DFT results

Q: What does rev-vdW-DF2 give for the SiClOH* ⟶ SiOH* + Cl* dissociation on the mixed Ru/Si-terminated (110) facet of RuSi (CsCl type) (remark: this method missed its lab check)?
A: The activation barrier from the adsorbed reactant is 0.56 eV.

Q: What does r2SCAN+rVV10 give for rutile TiO$_{2}$ codoped with 1 Al_Ti and 1 Ta_Ti per 8 f.u. (most stable candidate in the search, (101) layer of P1 symmetry locked in plane to the IrO$_{2}$ lattice) (remark: not checked against measurements; for one orientation of the dopants)?
A: The strain energy relative to the stress-free cell is 8.7 meV per formula unit, the mean in-plane stress (positive if tensile) is -3.0 GPa, the strain imposed on the film's plane through the basal lattice constant (positive if tensile) is -2.33 % and the strain imposed on the film's plane through lattice constant c (positive if tensile) is 6.89 %.

Task: estimate the PW6B95-D3(BJ)//ωB97X-D3(BJ) result for the gas-phase insertion pathway from RhCl(CO)$_{2}$ + SiF$_{2}$ to Rh(SiClF$_{2}$)(CO)$_{2}$ (remark: the same calculation in ωB97M-V missed its lab check on transition metals' reaction enthalpies).
Answer: reaction enthalpy at 298 K -225.3 kJ/mol

Task: estimate the r2SCAN result for a vacancy of Ga next to interstitial H in InGaZnO4 (space group P2/m) (with its cations ordered, net spin 0 μB at charge 0 and 1 μB at charge -1, in a metastable form at charge 0) (remark: one charge is never the lowest (negative U); a lower electronic state was found; this method missed its lab check).
Answer: transition level above valence band (0/-1) 0.09 eV and transition level below conduction band (0/-1) 1.70 eV

Task: estimate the HSE06 result for an interstitial O$_{2}$ molecule in amorphous In-Ga-Zn oxide (In:Ga:Zn = 1:3:2) (void-adjacent site where it sits as triplet O$_{2}$ in charge state 0, neither O bonded to a metal) (remark: a learned potential made the glass; not checked against measurements, and a related check on crystals missed; one site in one model).
Answer: effective correlation energy U 0.20 eV

Task: estimate the transition-state theory on HSE06-D3(BJ)//r2SCAN+rVV10 result for the reaction [C2H5O]* + Hf(NMe2)4 → NMe2* + [C2H5O]Hf(NMe2)3 (Hf(NMe2)4 = tetrakis(dimethylamido)hafnium) at a full inhibitor layer of ethanol (bound by EtOH + OH* → C2H5O* + H2O; 5.4 per nm²), less one molecule per cell, on amorphous Al$_{2}$O$_{3}$ with 7.2 OH/nm² (10 Pa gas pressure, 1.11 nm² cell) (remark: not checked against measurements; from a constrained structure, not a true saddle; one patch of a glass that a learned potential made; the slab has a lower form; with estimated vibrations).
Answer: Arrhenius activation energy of the reaction from the adsorbed state (250 °C) 1.35 eV, log10 of the rate constant of the reaction from the adsorbed state in s⁻¹ (250 °C) -3.1, log10 of the reverse rate constant in s⁻¹ (250 °C) 2.1 and log10 of the reaction probability per collision (250 °C) -14.2

Q: What does LDA give for t-phase Hf$_{0.5}$Zr$_{0.5}$O$_{2}$ (space group P42/nmc) with 6.25 cation% Si (film constrained in plane to the (001) net of the polar phase, biaxially strained by +2%, own lowest-energy orientation, alloy modeled by one Hf$_{15}$Zr$_{15}$Si$_{2}$O$_{64}$ SQS) (remark: the same calculation in r2SCAN+rVV10 missed its lab check; the tetragonal cell is distorted, and is tetragonal only on average)?
A: The energy relative to the monoclinic film is 38.8 meV per formula unit.

Q: What does r2SCAN-D4//ωB97X-D3(BJ) give for the product complex of the gas-phase ligand exchange Zn(C2H5)2 + BH3 → ZnH(C2H5) + BH2CH2CH3 (singlet) (remark: not checked against measurements)?
A: The enthalpy at 298 K relative to the separated reactants is -166.3 kJ/mol.

Q: What does PBE0-D3(BJ)//ωB97X-D3(BJ) give for the gas-phase dissociative ionization e⁻ + Al(EtCp)Me2 → Al(EtCp)Me⁺ + CH3 + 2 e⁻ (remark: not checked against measurements)?
A: The thermochemical threshold energy at 0 K is 8.06 eV.

Q: What does PBE0-D3(BJ) give for the gas-phase reaction SbEt2 → SbEt + Et?
A: The Sb-C distance to the leaving ligand in the reactant is 2.174 Å, the total Wiberg-Mayer bond order to the leaving ligand is 0.95, the relaxed force constant of the bond that breaks is 190 N/m, the Bader charge on the leaving ligand in the reactant is -0.33 e and the electronic dissociation energy to unrelaxed fragments is 251 kJ/mol.

Q: What does r2SCAN+rVV10 give for the reaction Si-O + HBr → Si-Br + H-O of one molecule with one Si-O bond in porous low-k organosilicate glass (SiCOH) with two methyl groups per three Si atoms (simulated as Si$_{27}$C$_{18}$O$_{45}$H$_{54}$) (one 1.62 Å bond taken as typical, in a 141° Si–O–Si linkage with 4 O on the attacked Si and 2 Si on the leaving-group O, once the product has formed) (remark: the glass is a bond-switching model)?
A: The Bader charge of the attacked Si is 3.14 e, the Bader charge of the leaving O is -1.48 e, the Bader charge of the molecule's Br is -0.71 e and the Bader charge of the transferred H is 0.65 e.

Task: estimate the RPBE result for boron solute at the Σ3[1-10](111) symmetrical tilt grain boundary in body-centered cubic molybdenum (area per solute atom of 0.69 nm²) (remark: only its sign in r2SCAN was checked against measurements).
Answer: Rice-Wang change in the work of separation per solute atom (negative if embrittling) (solute at its most stable site on either fracture surface) 0.85 eV

Task: estimate the r2SCAN result for oxygen vacancy (V_O) in amorphous gallium zinc oxide with Ga:Zn = 1:2 (remark: a learned potential made the glass; probably too shallow; leaves out levels buried in the valence band).
Answer: standard deviation over sites of the filled Kohn-Sham defect level (charge 0) 0.28 eV

Q: What does r2SCAN+rVV10 give for MoOF4 adsorbed on a full inhibitor layer of bis(dimethylamino)dimethylsilane (bound by SiMe2(NMe2)2 → SiC4H12N* + C2H6N*; 1.1 per nm²) on TiN(100) (clean surface) (1.78 nm² surface unit cell) (remark: not checked against measurements; its electronic state is in doubt)?
A: The molecular adsorption energy (negative if bound) is -5.00 eV.

Q: What does transition-state theory on ωB97M(2)//PBE0-D3(BJ) with Lindemann falloff give for the gas-phase reaction Al(C2H5)2(CH3O) → AlH(C2H5)2 + HCHO (remark: the same calculation in ωB97M-V missed its lab check on main-group rates; the saddle lies below the separated products)?
A: The log10 of the rate constant in s⁻¹ (300 °C, in 100 Pa of N2) is -4.3.

Q: What does r2SCAN+rVV10 give for the reaction Br* + H* → HBr(g) (recombinative desorption) at two bonded surface atoms (Ge-Br and Sn-H) on otherwise H-covered Ge(110) (1.36 nm² cell)?
A: The zero-point correction to the activation barrier is -0.08 eV and the zero-point correction to the reaction energy (to the separated products) is -0.05 eV.